{"formula": "IrCo5Al6 intermetallic", "sg": "No. 65", "xc": "r2SCAN", "lowest optical phonon frequency at Γ (imaginary shown as negative) [cm⁻¹]": 144.0}